First-principles data

| crystal | space group | case | theory | remark | work function Φ [eV] |
|---|---|---|---|---|---|
| trigonal B₂CTe | P3m1 | 2D slab, thickness of 2 layers | PBE+rVV10L | doubtful | 3.07 |